LAK ΔSCF on r2SCAN geometries predicts that the O atom (of those within 4 Å) whose 1s level changes most at an O vacancy holding two H (charge 0) in amorphous In-Ga-Zn oxide (In:Ga:Zn = 10:1:1) (remark: not checked against measurements; a learned potential made the glass; some sites include a lasting rearrangement of the glass) has a core-level O 1s binding-energy shift (relative to its element's mean in the defect-free film, mean over 7 sites) of -0.04 eV, a core-level O 1s binding-energy shift (relative to its element's mean in the defect-free film, lowest of 7 sites) of -0.70 eV, a core-level O 1s binding-energy shift (relative to its element's mean in the defect-free film, highest of 7 sites) of 0.36 eV and a scatter (1σ) of the core-level O 1s binding-energy shift (over 7 sites) of 0.35 eV.
r2SCAN with half a core hole gives an O atom (neighbours Ga at 1.89 Å (which has 4 O), Ga at 1.95 Å (5 O), Ga at 2.13 Å (5 O), In at 2.64 Å (6 O); 1.8 Å from the defect) at an O vacancy (charge +2; the missing O was bonded to 3 Ga; nearest metals Ga at 1.9 Å, Ga at 1.9 Å, Ga at 2.0 Å, Ga at 3.5 Å and Ga at 3.6 Å) in amorphous In-Ga oxide (In:Ga = 1:5) (remark: such values missed their lab check; a learned potential made the glass) a shift of the onset of the O K-edge absorption (relative to the same atom without the defect) of 0.00 eV and a shift of the centroid of the O K-edge absorption (relative to the same atom without the defect) of -0.58 eV.
LAK on r2SCAN geometries predicts that a Ga atom (bonded to 4 O; 3.71 Å from the defect) at an O vacancy (charge 0; the missing O was bonded to 2 Ga and 1 Zn; nearest metals Ga at 1.5 Å, Ga at 1.6 Å, Zn at 1.9 Å, Ga at 3.5 Å and Zn at 3.5 Å) in amorphous In-Ga-Zn oxide (In:Ga:Zn = 1:3:2) (remark: such values missed their lab check; a learned potential made the glass) has a quadrupole coupling C_Q of ⁷¹Ga of -18.9 MHz.
LAK on r2SCAN geometries gives a Ga atom (bonded to 4 O at 1.84 to 1.88 Å) in amorphous In-Ga oxide (In:Ga = 1:2) (defect-free, quenched sample 5) (remark: such values missed their lab check; a learned potential made the glass; the sign means little, as η is near 1) a quadrupole coupling C_Q of ⁷¹Ga of 14.0 MHz.
r2SCAN+rVV10 predicts that the etch step F2(g) → 2 F (each on 1 Si) (F2 breaking its F-F bond) on bare Si(111), with adatoms and rest atoms (2×2) (1.54 nm² cell) has a zero-point correction to the reaction energy (from the separated reactants to the product) of 0.10 eV.
harmonic transition-state theory on optB88-vdW//rev-vdW-DF2 predicts that the reaction Ru(C2H5)(Cp)* → Ru(Cp)* + C2H5* on Ru(10-11) (remark: the same calculation in rev-vdW-DF2 missed its lab check on barriers; the barrier may be too low, as DFT didn't follow the whole path; the barrier may be far too high, as the path may not begin at the reactant's lowest pose) has a log10 of the backward rate constant in s⁻¹ (300 °C, per site at unit coverages) of 3.6.
HSE06 predicts that Rh incorporated on the Ga sublattice in monoclinic Ga₂O₃ (charge +2, spin 1, on the Ga site with 6 O at a mean 2.00 Å, about Cs symmetry, nucleus: O with 3 Ga at 1.92 to 2.10 Å and 1 Rh at 2.01 Å, 2.01 Å from the atom with the most spin, mean of 2 alike) has a principal ¹⁷O hyperfine value (smallest in size) of 1.95 MHz, a principal ¹⁷O hyperfine value (middle in size) of 4.15 MHz, a principal ¹⁷O hyperfine value (largest in size) of -5.09 MHz and a core-polarization part of the isotropic ¹⁷O hyperfine coupling of 0.69 MHz.
optB86b-vdW on r2SCAN geometries gives vacancy-mediated migration of Li in hexagonal Al1 C1 Ta2 (P6₃/mmc) (replacing aluminum, with an aluminum-site vacancy as its partner) (remark: the same calculation in r2SCAN missed its lab check) an activation energy of diffusion at a fixed vacancy concentration of 0.96 eV.
PBEsol on HSE06 geometries gives an As dangling bond (backed by one As, one Ga and one In) with O in place of the As (charge -2; 1.6 Å into the In0.5Ga0.5As from the interface; nearest its centre are O at 0.0 Å, Ga at 1.8 Å and In at 2.0 Å) in a stack of As-terminated In₀.₅Ga₀.₅As(001) capped with Al₂O₃ (remark: atoms' shifts narrowly missed their lab check; one small model of the interface; the alloy is an ordered stand-in; includes a wider rearrangement of the stack) an initial-state Ga 2p binding-energy shift caused by the defect (one atom 1.8 Å from the defect's centre) of -0.98 eV, an initial-state In 3d binding-energy shift caused by the defect (one atom 2.0 Å from the defect's centre) of -0.63 eV, an initial-state As 3d binding-energy shift caused by the defect (one atom 3.5 Å from the defect's centre, the lower in value of 2 sorts there) of -0.51 eV, an initial-state As 3d binding-energy shift caused by the defect (one atom 3.5 Å from the defect's centre, the higher in value of 2 sorts there) of -0.33 eV, an initial-state O 1s binding-energy shift caused by the defect (one atom 3.6 Å from the defect's centre) of -0.45 eV and an initial-state As 3d binding-energy shift caused by the defect (one atom 3.7 Å from the defect's centre) of -0.43 eV.
LAK on r2SCAN geometries gives an In atom (bonded to 5 O; 3.66 Å from the defect) at an O vacancy (charge +2; the missing O was bonded to 3 In; nearest metals In at 2.3 Å, In at 2.5 Å, In at 2.8 Å, In at 3.2 Å and In at 3.2 Å) in a-InZnO (In:Zn = 5:1) (remark: such values missed their lab check, which had only other elements; a learned potential made the glass) a quadrupole coupling C_Q of ¹¹⁵In of 212 MHz.
transition-state theory on r2SCAN+rVV10 predicts that a single Ir adatom on Ni(111) with both in-plane lattice constants reduced by 1.5% (remark: not checked against measurements; the prefactor is assumed, and may be tenfold off; only a scale, as the barrier is under 3 kT) has a rate per path of hopping in the easiest direction (25 °C) of 8.9e+11 s⁻¹, a rate per path of hopping in the easiest direction (100 °C) of 1.6e+12 s⁻¹, a rate per path of hopping in the easiest direction (250 °C) of 3.6e+12 s⁻¹ and a rate per path of hopping in the easiest direction (400 °C) of 5.9e+12 s⁻¹.
r2SCAN on r2SCAN+rVV10 geometries predicts that a surface O atom (bonded to Si; accepting an H bond from O; 3.5 Å below the adsorbate-free surface's top heavy atom) beside reacted 1,3-dimethylimidazol-2-ylidene (turned into C5H9N2 (with H from the slab, with no bond to the surface)) on amorphous SiO₂ with surface densities of 2.1 OSi(CH3)3 and 2.1 OH per nm² (adsorbate coverage of 0.69 per nm²) (remark: one small patch, and a learned potential made the glass; the surface is metastable, as it has a lower form; other products may be lower) has a Bader charge of O (ground state) of -1.54 e and a Bader charge of O (with the core hole, counting its charge) of -0.85 e.
r2SCAN gives the complex formed by N incorporated on the O sublattice and Ta incorporated on the Hf sublattice in orthorhombic Hf1 O2 (Pca2₁) (ground-state configuration in each charge state) (remark: the supercell may bias an open shell's anisotropy; not checked against measurements) a lowest principal value of the elastic dipole (positive if it expands the crystal) (charge -1, Fermi level at the valence band top) of -1.5 eV, a middle principal value of the elastic dipole (positive if it expands the crystal) (charge -1, Fermi level at the valence band top) of 3.8 eV and a highest principal value of the elastic dipole (positive if it expands the crystal) (charge -1, Fermi level at the valence band top) of 5.6 eV.
optB86b-vdW gives a parallel bilayer of MoSi2N4 midway between AbBcBbA BcCaCcB and AbBcBbA CaAbAaC stacking (under a vertical pressure of 1 GPa, sites lettered from the bottom, anions in capitals) (remark: not checked against measurements) an energy (enthalpy) relative to AbBcBbA BcCaCcB stacking of 15.17 meV per unit cell and an interlayer spacing between the facing atomic planes of 2.971 Å.
HSE06 gives Ni on Hf's site in HfSiO4 (I41/amd) (charge -1, spin 3/2, about Cs symmetry, nucleus: O with 1 Si at 1.62 Å, 1 Ni at 1.99 Å and 1 Hf at 2.20 Å, 1.99 Å from the atom with the most spin) a net p spin on the atom (in its PAW sphere) of 0.067 electrons.
RPBE predicts that Cl replacing Al at the θ-CuAl₂(001)/WC-type TaN(0001) coincidence interface (Al-terminated CuAl₂, N-terminated TaN) (area per solute 1.08 nm², supercell with 3:15 surface cells, rotation angle 15°, in-plane strains in TaN of 0.1% and -3.7%) (remark: the same calculation in r2SCAN missed its lab check; an idealized interface, with no sites tried inside the TaN; may depend strongly on the coverage; a lower, rearranged form isn't counted; the conductor would break within itself first; the fracture surfaces are metastable) has a Rice-Wang change in the work of separation per solute atom (negative if embrittling) (solute on the CuAl2 fracture surface) of -1.91 eV.
r2SCAN predicts that an O atom (bonded to 3 In and 1 Ga; 2.73 Å from the defect) at an O vacancy holding two H (charge 0; as two H on metals; the missing O was bonded to 4 In; nearest metals In at 2.1 Å, In at 2.2 Å, In at 2.3 Å, In at 2.4 Å and Ga at 3.2 Å) in amorphous In-Ga-Zn oxide (In:Ga:Zn = 4:1:1) (remark: not checked against measurements; a learned potential made the glass; with the core hole its sign may differ) has an initial-state O 1s binding-energy shift (relative to its element's mean in the defect-free film) of 0.36 eV and an initial-state O 1s binding-energy shift (relative to the same atom without the defect) of -0.14 eV.
r2SCAN-D4/SMD//B3LYP-D4 gives rupture of the Si–O bond of Si(OSiH₃)₃-OH (a molecular model of SiO₂) by H₂PO₄⁻-assisted water attack in aqueous medium (plus 3 explicit H2O, etchant conc. 1 M, proceeding associatively) (remark: this method missed its lab check) a Gibbs energy barrier at 25 °C (largest rise from the reactants or any minimum reached first) of 54.0 kJ/mol and a log10 of the Eyring rate per bond in s⁻¹ (25 °C, 1 mol/L of etchant) of 3.3.
rev-vdW-DF2 gives O at a subsurface interstitial site of Si-terminated tetragonal MoSi₂(112) (8 O adatoms per cell (9.7 nm⁻²), the most weakly bound one moved to its preferred subsurface site no deeper than 2.15 Å while the rest remain adsorbed) (remark: the layer reconstructs the surface, and other reconstructions may be lower; a whole plane shifted sideways, so it may depend on the slab's size; metastable, as a structure with a displaced host atom lies over 1 eV lower) a vibrational frequency of O in the fixed host (lowest of three modes) of 326 cm⁻¹, a vibrational frequency of O in the fixed host (middle of three modes) of 400 cm⁻¹ and a vibrational frequency of O in the fixed host (highest of three modes) of 706 cm⁻¹.
TASK gives a Ge dangling bond (backed by three O) with added O near the interface of GeO2 on Ge(001) (3.6 Å into the amorphous GeO2 from interface 2) (remark: one site in one model; a lower structure may be missing; the passivant also bonds to other atoms; its rebonding leaves an atom further out short of a bond; the same calculation in HSE06 missed its lab check) a transition level above valence band of Ge (0/-1) of 0.40 eV.
DD-PBE0 on HSE06 geometries gives the complex formed by F incorporated on the O sublattice and La incorporated on the Zr sublattice in Hf1 O4 Zr1 (Pc) (polar orthorhombic phase, Hf and Zr in alternate (001) planes, charge +1, spin 1/2, on the O site with 2 Hf and 1 Zr at a mean 2.11 Å, about C1 symmetry, nucleus: F with 2 Hf at 2.11 to 2.19 Å and 1 La at 2.47 Å, part of the defect, 3.42 Å from the atom with the most spin) (remark: a lower, rearranged state exists) an isotropic ¹⁹F hyperfine coupling a of 0.22 MHz, an axial ¹⁹F hyperfine coupling b (A∥ = a + 2b) of 1.27 MHz and a net spin on the atom (in its Voronoi cell) of 0.000 electrons.
ωB97M-V//r2SCAN+rVV10 predicts that the reaction Fe* + 3 F* + 2 Hacac(g) → Fe vacancy + FeF(acac)2(g) + 2 HF(g) at a top Fe atom (originally bonded to 5 F) on FeF3(01-12) at its fivefold site (1.33 nm² cell) (remark: r2SCAN+rVV10 missed its lab check on which materials etch) has an overall reaction energy per atom removed of 3.61 eV.
r2SCAN+rVV10//rev-vdW-DF2 gives the Si-terminated HfSi(210) slab (bulk axes b < c < a) with adsorbed cyclic C(CH₃)(SiI₃)CHCHCHCH (remark: the same calculation in rev-vdW-DF2 missed its lab check; an adsorbate has partly split; some starts fell apart, so it may be short-lived) an adsorption energy (negative if bound) of -2.42 eV and a formation energy (against CH4(g), SiH4(g), HI(g) and H2(g)) of 2.75 eV.
PBEsol gives the band of the antisymmetric As-H stretch of AsH2 bonded to Si (one mode per cell) at the reacting site after the step AsH3(g) → AsH2* + H* (at the two atoms of one dimer (bare Si and bare Si)) on clean Si₀.₇₅Ge₀.₂₅(001)-2×1 (slab model with a cell area of 2.4 nm²) (remark: not checked against measurements; the product may have lower forms) an infrared intensity (per cell, field normal to the surface) of 2.2 km/mol.